the reaction CH3C(CH)O* → CH3CCH* + O* on Ir(100) | rev-vdW-DF2 (remark: not checked against measurements) | ΔE_rxn (species adsorbed separately): -0.37 eV
Ge(100)-(2×1):F with one F on each dimer atom, etch step (*Ge)2GeF2 + Br(g) → (*Ge)GeBrF2 + *Ge• (Br• breaking the Ge-Ge back bond; once the site has reacted with 1 F2), 1.28 nm² slab cell | rev-vdW-DF2//r2SCAN+rVV10 (remark: not checked against measurements; without the halogen atom's spin-orbit coupling) | product energy relative to the isolated reactants, at the most favourable site found: -1.60 eV
decomposition of adsorbed Si₂H₆ to adsorbed SiH₃SiH₂ and adsorbed H on silicon-terminated Mo₃Si(110) with 8.9 preadsorbed silicon atoms per square nanometer, slab cell with a surface area of 1.35 nm² | optB88-vdW//rev-vdW-DF2 (remark: not checked against measurements) | ΔE_rxn (species adsorbed separately): -0.85 eV
the reaction AlH2(CH3)* → AlH(CH3)* + H* on Al/Ru-terminated RuAl(110) | r2SCAN+rVV10//rev-vdW-DF2 (remark: this method puts whole depositions too far uphill; a bond is so stretched that an adsorbate may be little more than its pieces; the slab's lower magnetic state isn't used) | ΔE_rxn (species adsorbed separately): -0.01 eV
the reaction CH2C(C)NCCHN* → CHC(C)NCCHN* + H* on Co/Si-terminated CoSi2(110) | rev-vdW-DF2 (remark: not checked against measurements) | ΔE_rxn (species adsorbed separately): 0.22 eV
reaction N2H4* → 2 NH2* on Ru(0001) precovered with 1.9 chd per nm², 1.59 nm² cell, chd: 1,3-cyclohexadiene | optB88-vdW//rev-vdW-DF2 (remark: not checked against measurements) | ΔE_rxn (species adsorbed separately): -1.95 eV
the reaction CH3C(CH2)NCH* → CH2C(CH2)NCH* + H* on Ni/Si-terminated NiSi(010) (axes b < a < c) | r2SCAN+rVV10//rev-vdW-DF2 (remark: not checked against measurements) | ΔE_rxn (species adsorbed separately): 0.03 eV
otherwise clean GaAs(110) under −1.5% in-plane strain, reaction H* + H* → H2(g) (recombinative desorption) at two bonded surface atoms (Ga-H and As-H), in-plane supercell area 1.31 nm² | RPBE//r2SCAN+rVV10 (remark: not checked against measurements) | energy change of reaction, final state = separated products: -0.22 eV | ΔE_rxn (adsorbed products, before desorption): -0.12 eV | energy of desorption of the gaseous product: -0.09 eV
Si-rich a-SiN:H with 13 at.% H (Si₅₂N₅₆H₁₆ model), reaction Si-H + HCl → Si-Cl + H2 of one molecule with one Si-H bond, representative Si–H bond (1.49 Å) at an Si with 1 H, 1 N and 2 Si neighbours, the leaving H having 1 Si neighbours | PBE0-D3(BJ) on r2SCAN+rVV10 geometries (remark: the same calculation in r2SCAN+rVV10 missed its lab check on reaction energies; the glass is a bond-switching model) | E(reacted glass) + E(gas-phase by-product) − E(pristine glass) − E(gas-phase reactant): -0.27 eV
reaction Al(CH3CH(CH2)CH3)2(acac)* → Al(CH3CH(CH2)CH3)(acac)* + CH3CH(CH2)CH3* on Al/Cu-terminated η2-CuAl(001) (axes b < c < a), acac: acetylacetonate | optB88-vdW//rev-vdW-DF2 (remark: this method puts whole depositions too far uphill) | ΔE_rxn (species adsorbed separately): -0.62 eV
low-cristobalite SiO₂(101) carrying 4.9 single (Q³) SiOH groups per 100 Å², reaction O-SiH(NMe2)(OH)* + H2O → O-SiH(OH)2* + HNMe2 (co-reactant's ligand exchange; following O-H* + SiH(NMe2)3 → O-SiH(NMe2)2* + HNMe2 and then O-SiH(NMe2)2* + H2O → O-SiH(NMe2)(OH)* + HNMe2; the grafted Si is bonded to one O of the surface), A_cell = 1.63 nm² | HSE06-D3(BJ)//r2SCAN+rVV10 with a CCSD(T) cluster correction (remark: not checked against measurements; the by-product is still bonded) | reaction energy from isolated reactants to adsorbed products (before desorption): -0.23 eV | volatile by-product desorption energy: 0.25 eV
Si₀.₅Ge₀.₅(100) 2×1 with a single F bonded to each dimer atom, etch step H(g) → H (on its neighbour Si), with the surface's Ge-Si parted (the first reaction of H• near the Ge-Si back bond of (*Si)2(*SiF)GeF), near the site: one Si atom starts bonded to Si at 2.35, Ge at 2.39, Ge at 2.40, Ge at 2.40 Å, 1.22 nm² cell | rev-vdW-DF2//r2SCAN+rVV10 (remark: not checked against measurements; its electronic state is in doubt; one random arrangement of the alloy) | ΔE_rxn (separated reactants → product): -1.39 eV
reaction (Cp)* → cyclo[CCHCHCHCH]* + H* on Al/Cu-terminated θ-CuAl2(101) | optB88-vdW//rev-vdW-DF2 (remark: not checked against measurements) | ΔE_rxn (species adsorbed separately): 0.26 eV
reaction Co(iPr-dad)2* → Co(iPr-dad)* + iPr-dad* on Co/Si-terminated CoSi(100) precovered with 15.4 Si per nm², 1.56 nm² cell, iPr-dad: 1,4-diisopropyl-1,4-diazabutadiene | rev-vdW-DF2 (remark: this method puts whole depositions too far uphill; the surface itself rearranges; an adsorbed state may be short-lived; the layer rearranges into a higher form than its reference, and a lower one may exist; the layer is metastable) | ΔE_rxn (species adsorbed separately): -3.01 eV
surface reaction SiF₃CH₃_ads → SiF₂CH₃_ads + F_ads on tetragonal MoSi₂(110) terminated by both Mo and Si atoms | RPBE//rev-vdW-DF2 (remark: not checked against measurements) | ΔE_rxn (species adsorbed separately): 0.07 eV
H-terminated Si(110) (one H per surface Si atom), etch step (*Si)(*SiH)SiF2 + F2(g) → (*SiH)SiF3 + *SiF (F2 breaking the Si-Si back bond; once the site has reacted with 1 HF), A_cell = 1.25 nm² | rev-vdW-DF2//r2SCAN+rVV10 (remark: not checked against measurements) | ΔE (separated reactants → product): -8.12 eV
amorphous La2Si2O7, reaction La-O + HCl → La-Cl + H-O of one molecule with one La-O bond, mean over 3 typical bonds | PBE0-D3(BJ) on r2SCAN+rVV10 geometries (remark: the same calculation in r2SCAN+rVV10 missed its lab check on reaction energies; a learned potential made the glass; the search is unsure in glasses with a metal; at some sites the attacked bond doesn't fully break; at some sites it includes a lasting rearrangement of the glass) | reaction energy relative to the gas-phase molecule and the pristine glass (negative = exothermic): -0.15 eV
hydroxylated monoclinic HfO₂(1̄11) with 2.3 terminal and 2.3 bridging OH/nm², reaction Cr(CO)6 → Cr(CO)5* + CO (neutral ligand's displacement), in-plane supercell area 1.31 nm² | rev-vdW-DF2//r2SCAN+rVV10 (remark: not checked against measurements) | E_rxn (separated products vs. separated reactants): 0.42 eV | reaction energy from separated reactants to adsorbed products, before desorption: -0.13 eV | energy of desorption of the gaseous product: 0.55 eV
a-La₂O₃, reaction La-O + HCl → La-Cl + H-O of one molecule with one La-O bond, at one 2.82 Å bond picked as typical, with the attacked La bonded to 6 O, and the leaving O to 5 La at angles of 81°, 85°, 93° and 175° to the bond | r2SCAN on r2SCAN+rVV10 geometries (remark: the same calculation in r2SCAN+rVV10 missed its lab check on reaction energies; a learned potential made the glass; other bonds change too; the search is unsure in glasses with a metal; the molecule falls apart with no barrier; the attacked bond doesn't fully break) | reaction energy relative to the gas-phase molecule and the pristine glass (negative = exothermic): -1.46 eV
reaction Al(iPr-amd)(CH3)2* → Al(iPr-amd)(CH3)* + CH3* on Co(0001), iPr-amd: N,N'-diisopropylacetamidinate | optB88-vdW//rev-vdW-DF2 (remark: this method puts whole depositions too far uphill) | ΔE_rxn (species adsorbed separately): -0.66 eV
cleavage of Si₃H₈* into SiH₃SiH₂SiH₂* + H* on a tetragonal WSi₂(112) slab terminated by Si and pre-covered by 4.0 N(CH₃)₂ per nm², slab cell with a surface area of 1.24 nm² | r2SCAN+rVV10//rev-vdW-DF2 (remark: not checked against measurements) | ΔE_rxn (species adsorbed separately): -0.73 eV
reaction Hf(cyclo[CCHCHCHCH])Cl3* → HfCl3* + cyclo[CCHCHCHCH]* on Si-terminated HfSi(210) (axes b < c < a) | RPBE//rev-vdW-DF2 (remark: this method puts whole depositions too far uphill; an adsorbate's ring lies on the surface, and has nearly left its metal) | ΔE_rxn (species adsorbed separately): -0.49 eV
Langmuir–Hinshelwood step NH₃* + F* → NH₂* + HF* on the (321) surface of Mo precovered with 10.8 F per nm², slab cell with a surface area of 1.11 nm² | RPBE//rev-vdW-DF2 (remark: not checked against measurements) | ΔE_rxn (species adsorbed separately): 0.46 eV
CaF₂(111) facet, ligand transfer F* + HBr → Br* + HF, which hands Br to a top Ca atom (originally bonded to 7 F), 1.52 nm² slab cell | r2SCAN+rVV10 (remark: not checked against measurements) | reaction energy at infinite separation of both reactants and products: -0.27 eV | reaction energy from the separated reactants to the adsorbed products, before desorption: -0.69 eV | ΔE_des of the gaseous product: 0.42 eV
hydroxylated wurtzite ZnO(0001), with 5.6 bridging OH per nm², reaction OH* + AcOH → OAc* + H2O (surface group's replacement), 1.08 nm² cell | RPBE//r2SCAN+rVV10 (remark: not checked against measurements; the polar slab has an unscreened field; the product isn't quite the equation's) | E_rxn (separated products vs. separated reactants): -0.59 eV | reaction energy from separated reactants to adsorbed products, before desorption: -1.25 eV | energy of desorption of the gaseous product: 0.65 eV
amorphous Si₂N₂O terminated with 1.7 NH₂, 3.4 OH and 3.4 NH groups per nm², etch step (*N)(*O)2Si(NH2) + HF(g) → (*O)2SiF(NH2) + *NH (HF breaking the Si-N back bond, with a neighbouring group of the surface as the proton's relay), at the silicon atom that originally has 1.63 and 1.64 Å Si-O bonds and 1.71 and 1.72 Å Si-N bonds, losing the 1.72 Å bond, 1.18 nm² per cell | r2SCAN+rVV10 (remark: not checked against measurements; its edge-sharing tetrahedra may be unusually reactive; one patch of a glass that a learned potential made; one site of one small amorphous model; the surface is metastable, as it has a lower form) | ΔE (separated reactants → product): -0.56 eV
reaction Hf(N(CH3)2)3(Cp)* → Hf(N(CH3)2)2(Cp)* + N(CH3)2* on Hf/N-terminated HfN(100) | rev-vdW-DF2 (remark: this method puts whole depositions too far uphill) | ΔE_rxn (species adsorbed separately): -0.96 eV
a-ZnSnO₃, reaction Sn-O + H2 → Sn-H + H-O of one molecule with one Sn-O bond, a single bond of length 2.11 Å selected for low TS energy, target Sn bound to 6 O, departing O bound to 1 Zn plus 2 Sn at 116° and 133° from the bond | rev-vdW-DF2 on r2SCAN+rVV10 geometries (remark: the same calculation in r2SCAN+rVV10 missed its lab check on reaction energies; a learned potential made the glass; other bonds change too; the search is unsure in glasses with a metal; reducing the cations instead may be far more favourable; the molecule falls apart with no barrier; includes a lasting rearrangement of the glass) | reaction energy relative to the gas-phase molecule and the pristine glass (negative = exothermic): 0.40 eV
reaction SiH2Cl2* → SiH2Cl* + Cl* on Si-terminated PtSi(011) (axes b < a < c) precovered with 3.8 CH2CHCH2 per nm², slab cell with a surface area of 1.58 nm² | r2SCAN+rVV10//rev-vdW-DF2 (remark: not checked against measurements) | ΔE_rxn (species adsorbed separately): -0.70 eV
amorphous MgSiO3, reaction Si-O + HBr → Si-Br + H-O of one molecule with one Si-O bond, at one 1.64 Å bond picked for a low transition state, with the attacked Si bonded to 4 O, and the leaving O to 2 Si and 1 Mg at angles of 124° and 130° to the bond | rev-vdW-DF2 on r2SCAN+rVV10 geometries (remark: the same calculation in r2SCAN+rVV10 missed its lab check on reaction energies; a learned potential made the glass; other bonds change too; the search is unsure in glasses with a metal) | reaction energy relative to the gas-phase molecule and the pristine glass (negative = exothermic): 1.86 eV
dissociation of adsorbed NHNH into 2 adsorbed NH on Pt(111) | optB88-vdW//rev-vdW-DF2 (remark: not checked against measurements) | ΔE_rxn (species adsorbed separately): -1.20 eV
(101̄0) face of beta-Si₃N₄ carrying 4.5 NH₂ and 4.5 NH groups per square nanometer, etch step (*N)3Si(NH2) + HCl(g) → (*N)2SiCl(NH2) + *NH (HCl breaking the Si-N back bond), A_cell = 1.32 nm² | RPBE//r2SCAN+rVV10 (remark: not checked against measurements) | ΔE (separated reactants → product): 0.93 eV | relative energy of the product at the best site found (separated reactants as zero): 0.82 eV